crystal & symmetry & system & theory & result & experiment \\
\hline
CdMg2O8Zn5 & Cm, No. 8 & +1% biaxial strain parallel to (001), zero out-of-plane strain & DFT (PBEsol) & hole mass (harmonic mean over directions) 0.650 m_e; energy relative to the unstrained cell 1.942 meV/atom; mean in-plane stress, positive in tension 2.734 GPa & - \\
Sc2O3 & P6/mmm & - & r2SCAN+rVV10 & calculated band gap 1.84 eV & Sc2O3 (cubic, Ia-3): band gap = 6.0 eV \\